Calculated properties

1. monoclinic SnPtS$_4$ (P2/m): PBE+D3(BJ) average spacing between adjacent layers 5.298 Å
2. monoclinic WTeS (C2/m): PBE+D3(BJ) average spacing between adjacent layers 6.687 Å
3. monoclinic Ti$_2$Sn$_2$S$_7$Se (Cm): PBE+D3(BJ) average spacing between adjacent layers 5.601 Å
4. monoclinic BiSbSeTe$_2$ (P2/m): r2SCAN+D3(BJ) average spacing between adjacent layers 10.20 Å
5. PdTaNbSe6 (Cm): PBE+D3(BJ) average spacing between adjacent layers 6.042 Å
6. W3MoS6Se2 (Cm): PBE+D3(BJ) average spacing between adjacent layers 6.120 Å
7. monoclinic SnMoS$_2$Se$_2$ (Cm): PBE+D3(BJ) average spacing between adjacent layers 5.799 Å
8. monoclinic NbW$_2$S$_4$Se$_2$ (Cm): PBE+D3(BJ) average spacing between adjacent layers 6.015 Å
9. Bi2InSbS6 (Cm): PBE+D3(BJ) average spacing between adjacent layers 8.601 Å
10. monoclinic Bi$_2$Sb$_2$Se$_3$Te$_3$ (C2/m): PBE+D3(BJ) average spacing between adjacent layers 9.695 Å
11. monoclinic TiSnS$_4$ (C2/m): PBE+D3(BJ) average spacing between adjacent layers 5.579 Å
12. monoclinic MoReSe$_4$ (Cm): PBE+D3(BJ) average spacing between adjacent layers 6.388 Å